First-principles data

r2SCAN+rVV10 run on bare W(110), reaction [C5H14NSi]* + Ru(EtCp)2 → EtCp* + [C5H14NSi]Ru(EtCp)* (Ru(EtCp)2 = bis(ethylcyclopentadienyl)ruthenium) at a full inhibitor layer of (dimethylamino)trimethylsilane (bound by SiMe3(NMe2) → SiC5H14N* + ½ H2; 2.0 per nm²), 1.48 nm² cell (remark: not checked against measurements; from a constrained structure, not a true saddle) finished: transition-state energy relative to the separated reactants = 4.76 eV, Ea from the adsorbed state = 5.42 eV
ωB97M-V//r2SCAN+rVV10 run on amorphous SiO₂ with 4.1 OH per 100 Å² of surface, reaction O-H* + Ti(NMe2)4 → O-Ti(NMe2)3* + HNMe2 (Ti(NMe2)4 = tetrakis(dimethylamido)titanium) at a full inhibitor layer of acetic acid (bound by AcOH + OH* → C2H3O2* + H2O; 3.4 per nm²), 1.45 nm² cell (remark: not checked against measurements; from a constrained structure, not a true saddle; one patch of a glass that a learned potential made; the slab has a lower form) finished: transition-state energy relative to the separated reactants = 0.17 eV, Ea from the adsorbed state = 0.99 eV, inhibitor-induced shift in transition-state energy (inhibited minus uninhibited surface, each at its best site) = 1.51 eV